We ran r²SCAN on a neutral Pd self-interstitial in Pd6S (P-31c) (42 atoms per supercell) and found that its N(E) within ~0.4 eV of EF is 0.613 states/eV per atom.